DFT results

Calculations on PdY3 (Pnma) with r²SCAN yield a density of 5.48 g/cm3, an E_hull (compound itself excluded from the hull) of -12 meV per atom, a cohesive energy per atom of 4.60 eV per atom and a Fermi-level density of states of 0.92 per eV per atom.

Calculations on Nb2Cd2O7 (Ima2) with r²SCAN yield a density of 6.16 g/cm3, an E_hull (compound itself excluded from the hull) of 11 meV per atom and a cohesive energy per atom of 5.52 eV per atom. As measured, Nb2Cd2O7 (cubic, Fd-3m) has a density of 6.2 g/cm³.

With r2SCAN+U, we obtain for La8Ni3CoO16 (P2/m) a density of 6.93 g/cm3 and an E_hull (compound itself excluded from the hull) of 11 meV per atom.

With r²SCAN, we obtain for InPtMg5 (P4/mmm) a density of 4.88 g/cm3, an E_hull (compound itself excluded from the hull) of 1 meV per atom, a cohesive energy per atom of 2.78 eV per atom and a Fermi-level density of states of 0.33 per eV per atom.

Calculations on ZnCd3Ti11Mg6CsB30 (P31m) with PBEsol yield a density of 4.12 g/cm3, an E_hull (compound itself excluded from the hull) of 59 meV per atom and a Fermi-level density of states of 0.19 per eV per atom.

Calculations on Ga5AgSe8 (P-4) with r2SCAN+rVV10 yield a density of 5.32 g/cm3, an E_hull (compound itself excluded from the hull) of 13 meV per atom and a cohesive energy per atom of 3.47 eV per atom.

Calculations on IrIn3 (Cmcm) with r²SCAN yield a density of 10.65 g/cm3, an E_hull (compound itself excluded from the hull) of 26 meV per atom, a cohesive energy per atom of 3.82 eV per atom and a Fermi-level density of states of 0.35 per eV per atom.

With r²SCAN, we obtain for Rh4NbTe (I4/mmm) a density of 9.71 g/cm3, an E_hull (compound itself excluded from the hull) of -37 meV per atom, a cohesive energy per atom of 5.63 eV per atom and a Fermi-level density of states of 0.54 per eV per atom.